{"formula": "Fe2OF4", "sg": "I-42m", "xc": "r²SCAN+U", "net magnetization [μB per atom]": 0.0}
{"formula": "CdCoTc2O6", "sg": "R3, rhombohedral", "xc": "r²SCAN+U", "net magnetization [μB per atom]": 0.3}
{"formula": "Li2CrO4 (lithium chromate)", "sg": "R3, rhombohedral", "xc": "GGA-PBE", "net magnetization [μB per atom]": 0.0}
{"formula": "Cs2MnPdF6", "sg": "Fm-3m, cubic", "xc": "r2SCAN meta-GGA", "net magnetization [μB per atom]": 0.3}
{"formula": "Rh4Al3", "sg": "R-3", "xc": "r2SCAN meta-GGA", "remark": "the magnetic order is undecided", "net magnetization [μB per atom]": 0.1}
{"formula": "YbLu2F8", "sg": "Cm, monoclinic", "xc": "HSE06 hybrid DFT", "net magnetization [μB per atom]": 0.0}
{"formula": "Ti3Co4Ge2Si", "sg": "P3m1, trigonal", "xc": "r2SCAN meta-GGA", "net magnetization [μB per atom]": 0.0}
{"formula": "RbLiTe", "sg": "P4/nmm, tetragonal", "xc": "r²SCAN+rVV10", "net magnetization [μB per atom]": 0.0}
{"formula": "Na2MoO4 (sodium molybdate)", "sg": "Fd-3m, cubic", "xc": "r2SCAN meta-GGA", "net magnetization [μB per atom]": 0.0}
{"formula": "NaCo2CrS4", "sg": "R-3m, rhombohedral", "xc": "r2SCAN meta-GGA", "net magnetization [μB per atom]": 0.0}
{"formula": "beta-calcium borohydride", "sg": "P42/m, tetragonal", "xc": "r2SCAN meta-GGA", "net magnetization [μB per atom]": 0.0}
{"formula": "Ba3Hf2O7", "sg": "Cmmm, orthorhombic", "xc": "HSE06+D3", "net magnetization [μB per atom]": 0.0}